compound & symmetry & case & method & distance from the Ba atom to its nearest neighbour, P (charge +2) [Å] & displacement of the Ba atom from the lattice site (charge +2) [Å] & distance from the Ba atom to its nearest neighbour, P (charge 0) [Å] & displacement of the Ba atom from the lattice site (charge 0) [Å] & distance from the Ba atom to its nearest neighbour, P (charge -1) [Å] & displacement of the Ba atom from the lattice site (charge -1) [Å] \\
\hline
InAl3P4 & P-43m & Ba on Al's site, an ordered alloy & HSE06 & 2.97 & 0.80 & 2.88 & 0.74 & 2.91 & 0.40 \\